Computed values

When TiNbNiSi3 (Amm2, no. 38) is calculated with MACE-MPA-0 (machine-learned potential), the polycrystalline shear modulus in the Voigt-Reuss-Hill approximation is 69.33 GPa, the Young's modulus (Voigt–Reuss–Hill average) is 181.9 GPa, the ν_VRH is 0.312, the v_L (polycrystal) is 6.777 km/s, the shear sound speed (polycrystalline) is 3.543 km/s and the Θ_D (elastic) is 487.1 K.
We ran PET-OMat-S (machine-learned potential) on Ga2Al4N5P (P3m1, no. 156) and found that its polycrystalline shear modulus in the Voigt-Reuss-Hill approximation is 87.28 GPa, its Young's modulus (Voigt–Reuss–Hill average) is 219.5 GPa, its elastic constant C11 is 259.6 GPa, its elastic constant C12 is 87.24 GPa, its elastic constant C13 is 89.41 GPa and its elastic constant C33 is 311.3 GPa.